DFT results

compound & case & method & remark & quadrupole coupling C_Q of ¹¹⁵In [MHz] \\
\hline
non-crystalline In–Ga–Zn oxide with [In]:[Ga]:[Zn] = 3:1:1 & In atom (bonded to 6 O; 3.76 Å from the defect) (the higher in coupling of 2 such) at an O vacancy holding two H (charge 0; as two H on metals; the missing O was bonded to 4 In; nearest metals In at 2.1 Å, In at 2.2 Å, In at 2.4 Å, In at 2.6 Å and In at 3.8 Å) & LAK on r²SCAN geometries & such values missed their lab check, which had only other elements; a learned potential made the glass; the structure isn't a minimum in HSE06 & 221 \\